First-principles data

tetragonal Ca<sub>5</sub>P<sub>3</sub> in I4/mcm
functional: r2SCAN+rVV10
average electron effective mass: 0.78 m0

YVO3 in P21/c
functional: r2SCAN+U
average electron effective mass: 4.40 m0

orthorhombic Ag<sub>2</sub>NiCoF<sub>7</sub> in Imma
functional: r2SCAN+U
average electron effective mass: 8.40 m0

BiMnO3 in Pnma
functional: r2SCAN+U
average electron effective mass: 1.30 m0